Simulation summary

DFT-HSE06 gives MnFe8Pt2Pd (Amm2) (remark: not the ground state) a calculated Eg of 0.00 eV. DFT-HSE06 predicts that MnFeCo3PtNi2 (P2/m) (+3.6% biaxial strain in the (001) plane) has a calculated Eg of 0.00 eV. PET-OMat-S (machine-learned potential) predicts that keatite (SiO2) (P43212) (-3% uniaxial strain along [110]) has a strain-induced change in total energy of 2.586 meV per atom and a σ_uniaxial (tensile > 0) of -1.872 GPa. DFT-r2SCAN predicts that InAlB2N4 (P3m1) has a strong-absorption edge at α = 10 × 10⁴ cm⁻¹ of 3.631 eV, a reflectance at 589 nm of 17.01 %, a refractive index n (λ = 589 nm) of 2.400, an optical constant k at λ = 589 nm of 0.094, a refractive index n (λ = 193 nm) of 2.503 and an optical constant k at λ = 193 nm of 0.693. DFT-HSE06 predicts that PbSi5Se8 (C2/m, No. 12) has a calculated Eg of 0.00 eV. DFT-PBEsol gives CaRhAs (P213, No. 198) a volume per atom of 21.2 Å3/atom. LDA (VWN) gives V2Ir3Zn (P4/mmm, No. 123) an electronic density of states near the Fermi level (within about 0.2 eV) of 0.901 states/eV per atom. DFT-PBEsol predicts that InAl5PAs5 (P3m1, No. 156) has a reciprocal of the direction-averaged inverse hole effective mass of 0.266 m_0. DFT-HSE06 gives ordered AlAs0.75Sb0.25 (R3m, No. 160) (under uniaxial strain of +1% in the [0001] direction) a calculated Eg of 1.22 eV. DFT-PBEsol predicts that zinc-blende MgTe has a static dielectric constant of 7.9. Experimentally, MgTe (β, wurtzite, P63mc) has a static permittivity of 6.1. optB86b-vdW gives Ti5Ga (Cmmm, No. 65) an electronic density of states near the Fermi level (within about 0.2 eV) of 1.254 states/eV per atom. rVV10 predicts that C5H5NTe3 (P-1, No. 2) (remark: without LO-TO splitting) has a highest phonon wavenumber at q = 0 (without LO–TO splitting) of 3032 1/cm.